Simulation summary

| crystal | symmetry | system | functional | workfunction [eV] |
|---|---|---|---|---|
| As1 Ti1 Zr1(100) surface | No. 139 | 3.7 Å film | hybrid DFT (HSE06) | 3.63 |